Calculated properties

When the transition-state structure for N diffusing into the Rh(110) slab (nitrogen coverage 1.6 nm⁻², connecting the most favorable sites at most 2.15 Å and 2.15–4.3 Å beneath the surface) is calculated with rev-vdW-DF2 (remark: run without spin, though it may be magnetic), the maximum host-atom displacement is 0.57 Å and the host-lattice strain energy is 1.58 eV.

When the band of the antisymmetric C-H stretch of CH3 bonded to Si (11 modes per cell) on amorphous SiO2 with 4.1 Si-CH3 per nm² (cell area 1.5 nm²) is calculated with r²SCAN+rVV10 (remark: such values missed their lab check in r2SCAN+rVV10; one small patch, and a learned potential made the glass), the intensity-weighted band centre (harmonic) is 3134 cm-1, the ν<sub>anh</sub> (Morse estimate) is 3009 cm-1 and the harmonic wavenumber ν̃ of the deuterated analogue (D instead of H) is 2317 cm-1.

When SiH<sub>2</sub>Cl<sub>2</sub> on β-Si<sub>3</sub>N<sub>4</sub>(0001) with surface coverages of 6.0 NH<sub>2</sub>/nm² and 6.0 NH/nm² (undissociated, 0.67 molecules/nm²) is calculated with CCSD(T)-corrected RPA+rSE//r²SCAN+rVV10 (remark: not checked against measurements), the adsorption energy E<sub>ads</sub> (negative = exothermic) is -0.49 eV.

When the gas-phase dipolar dissociation e⁻ + Mo(CO)(PH3) → Mo(PH3)⁻ + CO⁺ + e⁻ is calculated with PBE0-D3(BJ)//ωB97X-D3(BJ) (remark: not checked against measurements; a ground state's spin is unsure; the neutral has a lower form), the thermochemical onset at 0 K is 15.25 eV.

We ran rev-vdW-DF2 on r²SCAN+rVV10 geometries on one N2 molecule in hydrogenated amorphous silicon carbonitride (a-SiCN:H, 21 at.% H, Si<sub>46</sub>N<sub>32</sub>C<sub>26</sub>H<sub>28</sub> cell) (remark: not checked against measurements; the glass is a bond-switching model; for the intact gas, which may also react with the glass; may be too low, as a cell with no path isn't counted; in some cells the gas only turns or shifts at the saddle, or the gas is partly an ion, which semilocal DFT favours, or the top is approximate, as no saddle converged) and found that its median of E<sub>TS</sub> − E<sub>gas</sub> for permeation over 4 cells (TS: highest point of the easiest path through the glass, gas: free-gas reference state) is 2.15 eV.

When vacant Ga site near the interface of pseudomorphic Al<sub>0.5</sub>Ga<sub>0.5</sub>N on GaN(0001) (Al<sub>0.5</sub>Ga<sub>0.5</sub>N side of interface 2, which is the N-polar (000-1) face of GaN, 6.0 Å in, 4 N nearest neighbours) is calculated with HISS (remark: one site in one model; a metastable level in HSE06; a broken-symmetry spin state; the same calculation in HSE06 missed its lab check), the ε(+1/0) − E<sub>VBM</sub>, GaN is 1.18 eV.

We ran r²SCAN on an In atom (bonded to 5 O; to 6 O without the defect; 3.78 Å from the defect) at an O vacancy (charge +2; the missing O was bonded to 2 In and 1 Zn; nearest metals In at 2.0 Å, In at 2.1 Å, Zn at 2.3 Å, Ga at 3.1 Å and Zn at 3.2 Å) in amorphous InGaZnO4 of low density (5.24 g/cm³) (remark: not checked against measurements; a learned potential made the glass; includes a lasting rearrangement of the glass; without the cell's charged background, about 0.2 eV higher per unit of positive charge; with the core hole its sign may differ) and found that its initial-state In 1s core-level binding energy shift relative to the In average in the defect-free film is 0.26 eV and its ΔE<sub>B</sub>(In 1s, initial state) with respect to the same site in the defect-free cell is 0.40 eV.

We ran r²SCAN+rVV10 on a Si dangling bond bonded to two C atoms and one N atom near the interface between nitrided SiO<sub>2</sub> and 4H-SiC(11-20) (0.6 Å into the 4H-SiC from interface 2, total charge 0, reaction: Si• + HF → Si-F + H) (remark: one path at one site in one model; not checked against measurements) and found that its initial-state energy on the reaction path, measured from the bare neutral dangling bond and isolated HF is 0.08 eV, its apparent activation energy relative to the separated neutral dangling bond and gas-phase HF is 0.80 eV, its ΔE<sub>FS</sub> vs. DB⁰ + HF(g) is -0.84 eV and its reaction energy for infinitely separated reactants and products is -0.74 eV.